Cu2ZnSiS2Te2 (C2) was studied in r²SCAN, where its lattice parameter along the a axis equals 12.41 Å, its b lattice parameter equals 5.605 Å, its c-axis lattice parameter equals 5.573 Å, its ρ_calc equals 5.119 g/cm^3, its mean nearest-neighbour distance equals 2.323 Å and its lattice angle β of the conventional cell equals 115.3 degrees. B4NP2As (P3m1) was studied in r²SCAN, where its lattice parameter along the a axis equals 3.113 Å, its c-axis lattice parameter equals 10.28 Å, its ρ_calc equals 3.735 g/cm^3, its mean nearest-neighbour distance equals 1.837 Å, its shortest P–neighbor distance in the first coordination shell equals 1.917 Å and its maximum first-shell P–neighbour separation r_max equals 1.979 Å. Within r²SCAN, Au7Ag2In2 (C2/m) (remark: doubtful) is found to have a lattice parameter along the a axis of 9.223 Å, a c-axis lattice parameter of 5.341 Å and a maximum first-shell Au–neighbour separation r_max of 3.316 Å. Within r²SCAN, Ti2Co7 (Fmmm) (remark: doubtful) is found to have a lattice parameter along the a axis of 4.444 Å, a b lattice parameter of 8.277 Å, a c-axis lattice parameter of 11.73 Å, a ρ_calc of 7.825 g/cm^3 and a mean nearest-neighbour distance of 2.342 Å. AuAgS4 (P2/c) was studied in HSE06, where its lattice parameter along the a axis equals 8.042 Å, its b lattice parameter equals 4.387 Å, its c-axis lattice parameter equals 8.562 Å, its ρ_calc equals 5.610 g/cm^3, its mean nearest-neighbour distance equals 2.182 Å and its lattice angle β of the conventional cell equals 121.9 degrees. Within PBEsol, HfTi2B4 (Immm) is found to have a lattice parameter along the a axis of 3.076 Å, a b lattice parameter of 3.335 Å, a c-axis lattice parameter of 13.84 Å, a ρ_calc of 7.426 g/cm^3 and a mean nearest-neighbour distance of 2.051 Å. Within PBEsol, MnCo4Te6 (R-3) (-3% biaxial strain in the (0001) plane) (remark: not the ground state) is found to have a lattice parameter along the a axis of 6.505 Å, a c-axis lattice parameter of 16.34 Å, a ρ_calc of 8.787 g/cm^3, a mean nearest-neighbour distance of 2.530 Å, a shortest Te–neighbor distance in the first coordination shell of 2.512 Å and a maximum first-shell Te–neighbour separation r_max of 2.621 Å. SiC (P63/mmc) was studied in r²SCAN+rVV10, where its lattice parameter along the a axis equals 3.078 Å, its c-axis lattice parameter equals 7.207 Å, its ρ_calc equals 2.252 g/cm^3 and its mean nearest-neighbour distance equals 1.777 Å. In experiments on SiC (2H wurtzite, P63mc), the density is 3.2 g/cm³ (single crystal, X-ray density, X-ray diffraction).